Computed values

CaCdSi₂O₆ (P4/mmm), superlattice, 2/2 stacking
functional: HSE
volume per atom: 9.1 Å^3/atom

Ca₂Mg₄Se₃S₃ (P2/m), superlattice, 1/1 stacking
functional: GGA-PBEsol
remark: doubtful
CBM effective mass: 0.44 m₀

NiSi (Pmmn)
functional: AM05
DOS within ~0.4 eV of EF: 0.282 states/eV per atom

ZrRu2Ge2 (I4/mmm)
functional: PET-OMAD-S (machine-learned potential)
volume per atom: 16.3 Å^3/atom

BeMgCdSSe₂ (Pmn2₁), superlattice, 2/2 stacking
functional: HSE
formation energy: -0.99 eV per atom

MnCoN₂ (P4̄m2), superlattice, 4/4 stacking
functional: LDA
remark: doubtful: it includes the strain energy of another functional's geometry
formation energy: -0.65 eV per atom

Cd₂SeS (P3m1), superlattice, 3/3 stacking
functional: DD-RSH-CAM
calculated bandgap energy: 1.85 eV

W₂SiGe₃ (Amm2)
functional: SCAN
DOS within ~0.4 eV of EF: 0.168 states/eV per atom

NbAsP (P2/m), 1 + 1 superlattice
functional: PET-MAD-S 1.6 (machine-learned potential)
formation energy: -0.66 eV per atom

Cr3Cu (Pm-3n)
functional: optB86b-vdW
remark: doubtful: it includes the strain energy of another functional's geometry
formation energy: 0.24 eV per atom

AgSbSe (Pnma)
functional: GGA-PBEsol
volume per atom: 28.5 Å^3/atom

Ni₂Au (P3̄m1)
functional: SevenNet-l3i5 (machine-learned potential)
GH: 45.79 GPa
polycrystalline Young's modulus (Hill): 124.7 GPa
stiffness matrix element C11: 246.7 GPa
stiffness matrix element C12: 150.9 GPa
stiffness matrix element C13: 90.41 GPa
stiffness matrix element C33: 211.0 GPa